DFT results

Calculations on a surface Zn atom (bonded to 4 O; 2.5 Å below the adsorbate-free surface's top heavy atom) beside reacted ClF3 (split into ClF2O (with O from the slab, on In) and F (on In)) on amorphous InGaZnO4 with 6.9 OH per nm² (coverage 0.86 per nm²) with r²SCAN ΔSCF on r²SCAN+rVV10 geometries (remark: its lab check passed, but had no case like this; one small patch, and a learned potential made the glass; the surface is metastable, as it has a lower form; its calibration, in a metal, may not carry over; other products may be lower) yield a Zn 2p3/2 binding energy (referenced to the vacuum level of the adsorbate-free surface, calibrated to one measured line) of 1026.17 eV.